Calculated properties

According to r2SCAN+rVV10 + SOC, an adatom of F on free-standing monolayer WSe2 (2H) under 2% biaxial compression (remark: such values missed their lab check) has a donor level (+/0) above E_v of -0.43 eV, a donor level (+/0) below E_c of 1.85 eV, an ε(+1/0) − E_vac of -5.46 eV, an acceptor level (0/−) above E_v of 0.28 eV, an acceptor level (0/−) below E_c of 1.14 eV and an ε(0/-1) − E_vac of -4.74 eV. According to r2SCAN-D4//ωB97X-D3(BJ), the gas-phase dissociative ionization e⁻ + SbMe2(NHtBu) → SbMe2⁺ + NHtBu + 2 e⁻ (remark: not checked against measurements) has an E_th (thermochemical, 0 K) of 9.93 eV. At the r2SCAN with HSE06 band edges level, a cadmium-on-dysprosium substitution in Dy2O3 (dysprosium oxide) (Ia-3) (Wyckoff 8a site with 6 O neighbours, mean distance 2.28 Å, chemical potentials set to the elemental phases) (remark: the guest's 4f shell is frozen; not checked against measurements) shows a midgap formation energy of 6.69 eV and a most stable charge state with the Fermi level at midgap of -1 e. According to LDA + Kubo-Greenwood on PBEsol geometries, randomly located nitrogen interstitial defects (N_i) in AlIr (Pm-3m) (6.1 per 100 lattice sites, initial site selected by a machine-learning potential, static lattice, directionally averaged) (remark: not checked against measurements; spin-orbit coupling, which is left out, would probably raise it; the interstitials may not be on their most stable site; another site could change it twofold or more; many interstitials left their starting site) has a ρ_0 of 117 μΩ cm and a concentration-normalised residual resistivity of the defects of 19 μΩ cm per % of sites.